Computed values

Ga2TeS2 [I41md] by r²SCAN with independent particles and HSE06's gap, where absorption reaches 1 per μm (remark: by direct transitions alone, 0.15 eV above the indirect gap) => photon energy at which absorption reaches 1 per μm 3.20 eV
Cu4 Mg2 O21 V6 [P1] by r²SCAN+U with independent particles and r²SCAN+U's gap, where absorption reaches 1 per μm (remark: by direct transitions alone, 0.36 eV above the indirect gap) => photon energy at which absorption reaches 1 per μm 2.29 eV
stannite Cu₂CdSiTe₄, gap: own, wavelength: 589, thickness: 500 by r²SCAN with independent particles and HSEsol's gap, where absorption reaches 1 per μm => photon energy at which absorption reaches 1 per μm 1.38 eV
delafossite CuFeO₂ [R3̄m] by r²SCAN+U with independent particles and r²SCAN+U's gap, where absorption reaches 1 per μm (remark: by direct transitions alone, 0.23 eV above the indirect gap) => photon energy at which absorption reaches 1 per μm 1.54 eV
ZnMoO4 [P2/c], gap: own, wavelength: 589, thickness: 500 by r²SCAN with independent particles and r²SCANh's gap, where absorption reaches 1 per μm (remark: by direct transitions alone, 0.10 eV above the indirect gap) => photon energy at which absorption reaches 1 per μm 3.51 eV
Be1 Cu2 Ge1 Te4 [I4̄] by r²SCAN with independent particles and HSE06's gap, where absorption reaches 1 per μm (remark: by direct transitions alone, 0.40 eV above the indirect gap) => photon energy at which absorption reaches 1 per μm 1.19 eV
Be2 Cu1 Ga1 Se4 [I4̄2m] by r²SCAN with independent particles and HSE06's gap, where absorption reaches 1 per μm (remark: by direct transitions alone, 0.10 eV above the indirect gap) => photon energy at which absorption reaches 1 per μm 2.86 eV
Al1 In1 Te3 [Cc] by r²SCAN+rVV10 with independent particles and HSE06's gap, where absorption reaches 1 per μm (remark: by direct transitions alone, 0.33 eV above the indirect gap) => photon energy at which absorption reaches 1 per μm 1.94 eV
spinel Na₂WO₄, gap: HSE06, wavelength: 589, thickness: 500 by r²SCAN with independent particles and HSE06's gap, where absorption reaches 1 per μm => photon energy at which absorption reaches 1 per μm 6.79 eV
crednerite CuMnO₂, gap: HSE06, wavelength: 589, thickness: 50 by r²SCAN+U with independent particles and HSE06's gap, where absorption reaches 1 per μm (remark: by direct transitions alone, 0.44 eV above the indirect gap) => photon energy at which absorption reaches 1 per μm 2.47 eV
Cu3 Se2 Ta1 Te2 [Cmm2] by r²SCAN+rVV10 with independent particles and HSE06's gap, where absorption reaches 1 per μm (remark: by direct transitions alone, 0.70 eV above the indirect gap) => photon energy at which absorption reaches 1 per μm 2.52 eV
Li2W2O7 [P-1], gap: HSE06, wavelength: 589, thickness: 500 by r²SCAN with independent particles and HSE06's gap, where absorption reaches 1 per μm (remark: by direct transitions alone, 0.10 eV above the indirect gap) => photon energy at which absorption reaches 1 per μm 5.24 eV
Cu2ZnGeTe2S2 [P21212] by r²SCAN+rVV10 with independent particles and HSE06's gap, where absorption reaches 1 per μm => photon energy at which absorption reaches 1 per μm 1.02 eV
sulvanite-type Cu₃TaS₄ [P4̄3m] by r²SCAN with independent particles and HSE06's gap, where absorption reaches 1 per μm (remark: by direct transitions alone, 0.55 eV above the indirect gap) => photon energy at which absorption reaches 1 per μm 3.53 eV
Ag2HgO2 [P43212], gap: HSE06, wavelength: 1550, thickness: 500 by r²SCAN with independent particles and HSE06's gap, where absorption reaches 1 per μm (remark: 0.79 eV above the gap) => photon energy at which absorption reaches 1 per μm 2.26 eV
Cs2 O3 Zr1 [Cmcm], gap: HSE06, wavelength: 589, thickness: 500 by r²SCAN with independent particles and HSE06's gap, where absorption reaches 1 per μm => photon energy at which absorption reaches 1 per μm 5.55 eV